DFT results

tetragonal Cu4GaNi4 (I4/mmm) by r²SCAN => Ni 3d orbital occupancy per atom 8.9, occupied Ni 3d band centre relative to EF -1.76 eV, Cu 3d orbital occupancy per atom 9.7, occupied Cu 3d band centre relative to EF -3.19 eV, Ga 4s orbital occupancy per atom 1.3, occupied Ga 4s band centre relative to EF -7.43 eV
tetragonal Ga2InLa3 (P4/mmm) by r²SCAN => In 5p orbital occupancy per atom 1.9, occupied In 5p band centre relative to EF -1.45 eV, Ga 4s orbital occupancy per atom 1.2, occupied Ga 4s band centre relative to EF -5.92 eV, Ga 4p orbital occupancy per atom 1.9, occupied Ga 4p band centre relative to EF -1.47 eV
monoclinic Ba3Ga3Pt (C2/m) by r²SCAN => Ga 4p orbital occupancy per atom 2.6, occupied Ga 4p band centre relative to EF -1.78 eV
LiFe(PO4)(OH) (P-1) by r²SCAN+U => Fe 3d orbital occupancy per atom 5.6, normalized first moment of the occupied Fe 3d projected density of states about the VBM -5.63 eV, H 1s orbital occupancy per atom 0.3, normalized first moment of the occupied H 1s projected density of states about the VBM -5.67 eV, P 3p orbital occupancy per atom 1.0, normalized first moment of the occupied P 3p projected density of states about the VBM -5.08 eV
triclinic C13H19ClO3 (P-1) by r²SCAN+rVV10 => Cl 3p orbital occupancy per atom 5.2, normalized first moment of the occupied Cl 3p projected density of states about the VBM -2.35 eV
C17H13F4NO (P-1) by r²SCAN+rVV10 => C 2p orbital occupancy per atom 2.7, normalized first moment of the occupied C 2p projected density of states about the VBM -5.27 eV, H 1s orbital occupancy per atom 0.7, normalized first moment of the occupied H 1s projected density of states about the VBM -5.80 eV, O 2p orbital occupancy per atom 4.3, normalized first moment of the occupied O 2p projected density of states about the VBM -5.00 eV
monoclinic Se4SiSn2 (P21/m) by r²SCAN+rVV10 => Sn 5s orbital occupancy per atom 1.9, normalized first moment of the occupied Sn 5s projected density of states about the VBM -5.53 eV, Sn 5p orbital occupancy per atom 1.7, Si 3p orbital occupancy per atom 2.3, Se 4p orbital occupancy per atom 4.5, normalized first moment of the occupied Se 4p projected density of states about the VBM -2.52 eV
orthorhombic GaSbSe5Sr2 (Cmc21) by r²SCAN+rVV10 => Ga 4s orbital occupancy per atom 1.1, normalized first moment of the occupied Ga 4s projected density of states about the VBM -7.43 eV, Ga 4p orbital occupancy per atom 1.8, Sb 5s orbital occupancy per atom 1.9, normalized first moment of the occupied Sb 5s projected density of states about the VBM -8.17 eV, Sb 5p orbital occupancy per atom 2.4
Ir2CuSn (Fm-3m) by r²SCAN => Ir 5d orbital occupancy per atom 8.3, occupied Ir 5d band centre relative to EF -2.85 eV, Cu 3d orbital occupancy per atom 9.7, occupied Cu 3d band centre relative to EF -2.46 eV, Sn 5s orbital occupancy per atom 1.3, occupied Sn 5s band centre relative to EF -9.09 eV
orthorhombic AsBaNi (Pnma) by r²SCAN+rVV10 => As 4p orbital occupancy per atom 4.5, occupied As 4p band centre relative to EF -3.15 eV
orthorhombic MoTa3 (Pmma) by r²SCAN => Ta 5d orbital occupancy per atom 4.0, occupied Ta 5d band centre relative to EF -1.91 eV, Mo 4d orbital occupancy per atom 5.4, occupied Mo 4d band centre relative to EF -1.97 eV
monoclinic As2La6N (P21/c) by r²SCAN+rVV10 => As 4p orbital occupancy per atom 3.7, occupied As 4p band centre relative to EF -2.77 eV, N 2p orbital occupancy per atom 3.8, occupied N 2p band centre relative to EF -3.29 eV
La3Au7Si4 (C2/m) by r²SCAN => La 5d orbital occupancy per atom 2.3, occupied La 5d band centre relative to EF -3.03 eV, La 4f orbital occupancy per atom 0.2, occupied La 4f band centre relative to EF -2.36 eV, Au 5d orbital occupancy per atom 9.6, occupied Au 5d band centre relative to EF -5.05 eV
cubic Co4Ge4La3 (I-43m) by r²SCAN => La 5d orbital occupancy per atom 2.3, occupied La 5d band centre relative to EF -2.69 eV, La 4f orbital occupancy per atom 0.2, occupied La 4f band centre relative to EF -1.65 eV, Co 3d orbital occupancy per atom 7.9, occupied Co 3d band centre relative to EF -1.90 eV
Ag3GeF9 (C2/c) by r²SCAN => F 2p orbital occupancy per atom 5.6, normalized first moment of the occupied F 2p projected density of states about the VBM -4.04 eV
C18H14O2S2 (P-1) by r²SCAN+rVV10 => S 3p orbital occupancy per atom 3.8, normalized first moment of the occupied S 3p projected density of states about the VBM -4.31 eV
monoclinic NbSnTa4 (C2/m) by r²SCAN => Sn 5p orbital occupancy per atom 3.0, occupied Sn 5p band centre relative to EF -3.71 eV
orthorhombic La4NS3 (Cmmm) by r²SCAN => La 5d orbital occupancy per atom 1.7, occupied La 5d band centre relative to EF -2.95 eV, La 4f orbital occupancy per atom 0.2, occupied La 4f band centre relative to EF -2.59 eV, N 2p orbital occupancy per atom 4.0, occupied N 2p band centre relative to EF -2.82 eV
Y6Ge2As3Se (C2/m) by r²SCAN => Y 4d orbital occupancy per atom 1.9, Ge 4s orbital occupancy per atom 1.4, occupied Ge 4s band centre relative to EF -7.62 eV, Ge 4p orbital occupancy per atom 3.2, occupied Ge 4p band centre relative to EF -1.11 eV, As 4s orbital occupancy per atom 1.5
hexagonal RuSn2Ti6 (P-62m) by r²SCAN => Sn 5p orbital occupancy per atom 3.2, occupied Sn 5p band centre relative to EF -3.09 eV
orthorhombic Al4NiRhSc2 (Amm2) by r²SCAN => Al 3p orbital occupancy per atom 2.4, occupied Al 3p band centre relative to EF -3.07 eV
monoclinic Nb2P2Rb2S11 (P21/m) by r²SCAN+rVV10 => Rb 4p orbital occupancy per atom 6.0, normalized first moment of the occupied Rb 4p projected density of states about the VBM -10.56 eV, Nb 4d orbital occupancy per atom 3.9, normalized first moment of the occupied Nb 4d projected density of states about the VBM -2.96 eV, P 3p orbital occupancy per atom 2.8, S 3p orbital occupancy per atom 4.5
CdZr4(PO4)6 (R-3) by r²SCAN => O 2p orbital occupancy per atom 5.0, normalized first moment of the occupied O 2p projected density of states about the VBM -2.73 eV
Sr2AlSbO6 (Fm-3m) by r²SCAN => O 2p orbital occupancy per atom 5.2, normalized first moment of the occupied O 2p projected density of states about the VBM -2.32 eV